DFT results

r2SCAN with HSE06 band edges run on ordered Hf0.5Zr0.5O2 in Cmmm, no. 65, Zr-site C (CZr) finished: number of unpaired electrons (q = +4) = 0.00, number of unpaired electrons (q = +1) = 1, number of unpaired electrons (q = 0) = 0.00, number of unpaired electrons (q = -2) = 0.00
r2SCAN+rVV10 with HSE06 band edges run on ordered GeSe0.5S0.5 in Pmc2_1, no. 26, Ge-site vanadium, Wyckoff site 2b, x = 0.5, y = 0.36, z = 0.25 (remark: further charges may be stable) finished: number of unpaired electrons (q = +1) = 2, number of unpaired electrons (q = 0) = 3, number of unpaired electrons (q = -2) = 3
r2SCAN with HSE06 band edges run on Zn3InGaO6 in R3m, In vacancy (remark: further charges may be stable) finished: number of unpaired electrons (q = +2) = 1, number of unpaired electrons (q = +1) = 2, number of unpaired electrons (q = -1) = 2, number of unpaired electrons (q = -2) = 1, number of unpaired electrons (q = -3) = 0.00
r2SCAN+rVV10 with HSE06 band edges run on KLaTe2 in R-3m, no. 166, La-site Zr (ZrLa) (remark: further charges may be stable) finished: number of unpaired electrons (q = +1) = 0.00, number of unpaired electrons (q = 0) = 1
r2SCAN with HSE06 band edges run on MgTa2O6 in Pbcn, no. 60, Ta-site W (WTa) finished: number of unpaired electrons (q = +1) = 0.00, number of unpaired electrons (q = 0) = 1, number of unpaired electrons (q = -1) = 0.00, number of unpaired electrons (q = -2) = 1, number of unpaired electrons (q = -3) = 0.00
r2SCAN with HSE06 band edges run on CaTe2O5 in P2_1/c, no. 14, O-site N (NO), 4e site (0.2, 0.52, 0.85) finished: number of unpaired electrons (q = +3) = 0.00, number of unpaired electrons (q = +2) = 1, number of unpaired electrons (q = +1) = 0.00, number of unpaired electrons (q = 0) = 1, number of unpaired electrons (q = -1) = 0.00
r2SCAN with HSE06 band edges run on Cu6TaNbSe8 in F-43m, no. 216, Nb-site Ni (NiNb) finished: number of unpaired electrons (q = +1) = 0.00, number of unpaired electrons (q = 0) = 1, number of unpaired electrons (q = -1) = 2, number of unpaired electrons (q = -2) = 3
r2SCAN with HSE06 band edges run on ScO2 in C2/m, no. 12, O-site C (CO), 4i site at (0.4, 0, 0.55) finished: number of unpaired electrons (q = +2) = 0.00, number of unpaired electrons (q = +1) = 1, number of unpaired electrons (q = 0) = 0.00
r2SCAN+rVV10 with HSE06 band edges run on V2O3(SeO3)2 in P21/c, V vacancy, site 4e at 0.39 0.13 0.63 finished: number of unpaired electrons (q = -5) = 0.00
r2SCAN+rVV10 with HSE06 band edges run on 2H beta-GaSe, Se monovacancy (VSe) finished: number of unpaired electrons (q = 0) = 0.00, number of unpaired electrons (q = -1) = 1, number of unpaired electrons (q = -2) = 0.00
r2SCAN with HSE06 band edges run on orthorhombic Li3AlF6, native F interstitial (F_i) finished: number of unpaired electrons (q = +1) = 0.00, number of unpaired electrons (q = 0) = 1, number of unpaired electrons (q = -1) = 0.00